Computed values

PET-MAD-S 1.6 (machine-learned potential) predicts that a neutral titanium-on-iridium antisite defect in IrTiO<sub>4</sub> (Pmn2<sub>1</sub>, #31) (supercell size: 48 atoms, reference: pure elements) has a formation energy of -7.0 eV.
r2SCAN+SOC predicts that a neutral strontium monovacancy in Al<sub>3</sub>ZnAg<sub>4</sub>Sr<sub>2</sub> (P-4m2, #115) (supercell size: 40 atoms, reference: pure elements) (remark: doubtful: it includes the strain energy of another functional's geometry) has a formation energy of 3.2 eV.
DFT-r2SCAN predicts that Ag2CdI4 (I-42m) has a formation energy of -0.6 eV per atom.
OFR2 gives Al<sub>2</sub>PtSrSi (I4mm, #107) (remark: doubtful: it includes the strain energy of another functional's geometry) a formation energy of -0.8 eV per atom.
DFT-r2SCAN predicts that the AuMgP (11-20) surface (P3m1, #156) (slab thickness = 8.2 Å) has a theoretical band gap of 0.4 eV.
DFT-PBEsol predicts that Zn<sub>2</sub>BaAsSb (P4/nmm, #129) has a volume of 24 Å³ per atom.
r2SCAN+D3(BJ)+SOC gives the GaScY (100) surface (P4/nmm, #129) (slab thickness = 10.6 Å) a work function of 3.0 eV.
DFT-r2SCAN gives an aluminum substitutional on iron in CoFe<sub>3</sub>Nb<sub>2</sub> (P6<sub>3</sub>/mmc, #194) (1 out of 18) a substitution energy of -1.0 eV.
DFT-PBEsol gives Ga4Bi3Sb (P-43m) a volume of 31 Å³ per atom.
PET-MAD-S 1.6 (machine-learned potential) predicts that LaMg<sub>2</sub>As<sub>2</sub> (P-3m1, #164) has a bulk modulus of 60 GPa.
DFT-PBEsol gives the RuTaSi (010) surface (P2<sub>1</sub>/m, #11) (slab thickness = 5.6 Å) a work function of 4.6 eV.
SevenNet-l3i5 (machine-learned potential) gives AgK<sub>2</sub>Sb (Cmcm, #63) a bulk modulus of 16 GPa.
DFT-r2SCAN gives the (100) surface of Sr2HfS4 (Pbam) (14.6 Å film) a theoretical smallest direct gap of 1.927 eV.
r2SCAN+rVV10 gives a film with its surfaces parallel to the (100) planes of RuB<sub>2</sub> (approximately 10 Å thick, with Co on the outermost Ru sites) a work function of 5.1 eV.
DFT-PBEsol gives a niobium substitutional on zirconium in TiZrBa<sub>2</sub>O<sub>6</sub> (Fm-3m, #225) (1 out of 4) a lattice constant a of 8.120 Å, a mean distance from the doped site to its 6 nearest neighbours of 2.015 Å and a change in volume per atom of -0.816 %.
HSE12 predicts that the ZnAg<sub>4</sub>Pd<sub>5</sub> (110) surface (P4/mmm, #123) (slab thickness = 6.0 Å) has a work function of 4.7 eV.
MACE-MPA-0 (machine-learned potential) predicts that the CoBa<sub>2</sub>N<sub>2</sub> (010) surface (C2/m, #12) (slab thickness = 8.4 Å) has a surface energy of 0.4 J/m².
DFT-PBEsol gives a neutral Si vacancy in SrZn₂GeSi (I4mm, No. 107) (pure-element reservoirs, 25-atom supercell) a formation energy of 0.9 eV.
DFT (LDA) predicts that the (110) surface of Ti2NbCo (P4/mmm) (4.2 Å film) has a density of states within about 0.2 eV of the Fermi level of 1.296 states/eV per atom.
DFT (LDA) predicts that the Zn<sub>2</sub>CdMgSe<sub>4</sub> (010) surface (Cm, #8) (slab thickness = 10.3 Å) (remark: doubtful: it includes the strain energy of another functional's geometry) has a surface energy of 0.5 J/m².
r2SCAN+SOC gives the neutral carbon interstitial in ordered Sc<sub>7</sub>Hf<sub>0.5</sub>Ti<sub>0.5</sub> (Amm2, #38) (32-atom supercell) a density of states within about 0.4 eV of the Fermi level of 1.498 states/eV per atom.
HISS gives PtGeTe (Pca21) a theoretical smallest direct gap of 0.969 eV.
DFT-HSE06 predicts that a neutral indium-on-niobium antisite defect in a sheet of NbInO<sub>3</sub> (30-atom supercell) (remark: doubtful: differences from other cells or methods may come from unequal k-meshes, smearings or other settings) has a largest spin moment on one atom of 0.126 μB.
DFT-HSE06 predicts that the ordered Sn<sub>0.25</sub>Ge<sub>0.75</sub> (11-20) surface (R-3, #148) (slab thickness = 15.5 Å) has a density of states within about 0.2 eV of the Fermi level of 0.254 states/eV per atom.
DFT-HSE06 gives an arsenic substitutional on oxygen (4-fold site) in bridgmanite (MgSiO<sub>3</sub>) (1 out of 24) a substitution energy of 11.2 eV.
DFT-PBEsol gives NiRhV<sub>6</sub> (Pm-3, #200) a density of states within about 0.4 eV of the Fermi level of 1.102 states/eV per atom, a shear modulus (Hill average) of 106.6 GPa, a Young's modulus (Hill average) of 276.5 GPa, an elastic constant C11 of 411.3 GPa, an elastic constant C12 of 134.7 GPa and an elastic constant C44 of 89.47 GPa.
HISS predicts that the RuCs<sub>2</sub>Cl<sub>6</sub> (110) surface (Fm-3m, #225) (slab thickness = 10.7 Å) has a theoretical band gap of 2.5 eV.
r2SCAN+D3(BJ) predicts that 3R-WSe<sub>2</sub> has a lattice constant a of 3.302 Å, a lattice constant c of 19.61 Å, a density of 9.193 g/cm³, a mean distance to the nearest neighbour of 2.530 Å and a mean distance from Se to its 3 nearest neighbours of 2.531 Å. As measured, WSe2 (hexagonal, P63/mmc) has a density of 9 g/cm³.
PET-OMat-S (machine-learned potential) gives ZnPdAgCa<sub>2</sub> (C2/c, #15) a formation energy of -0.5 eV per atom.
DFT-HSE06 predicts that Br substituting for Se in Cd2SnSe4 (I-42m) (1 in 20) has a lattice constant a of 6.127 Å, a lattice constant c of 11.45 Å, a mean distance from the doped site to its 3 nearest neighbours of 2.868 Å and a change in volume per atom of 0.889 %.
DFT-r2SCAN gives the TiHfAsP (11-20) surface (P-3m1, #164) (slab thickness = 7.2 Å) a surface energy of 1.7 J/m².
DFT-PBEsol gives Mg<sub>8</sub>Hg<sub>4</sub>Te<sub>7</sub>SSe<sub>4</sub> (P3m1, #156) an energy of mixing from HgMg2S2Se and HgMg2Te2Se in the P3m1 structure of -0.459 meV/atom and a hole mass (harmonic mean over directions) of 0.132 m_e.